formula, space group, functional, remark, E_f [eV atom⁻¹]
TiV5W6, Immm, PET-OMAD-S (machine-learned potential), -, -0.06
TaGe2, P6222, DFT-PBEsol, -, -0.33
YScInAl, F-43m, DFT (LDA), doubtful: it includes the strain energy of another functional's geometry, -0.46
ordered Cs0.5Rb0.5BiS2, C2, PET-MAD-S 1.6 (machine-learned potential), -, -0.90
FeTa2S6, Cm, BEEF-vdW, -, -0.90
Y9Al3S2O, P-3m1, DFT-HSE06, -, -1.07
Y5ScAs3Te3, Cm, MACE-MPA-0 (machine-learned potential), -, -1.49
Mn2SbVO6, P21/c, DFT-r2SCAN, not the ground state, -1.98
TiNi5Cu2, I4/mmm, DFT-r2SCAN, -, -0.19
Y4Ga2O, I4/mmm, DFT-PBEsol, -, -1.24
Pb3P2Se6, P-3, MS2, doubtful: it includes the strain energy of another functional's geometry, -0.27
ordered K0.5Rb1.5TeBr4I2, Pm, DFT-PBEsol, -, -1.12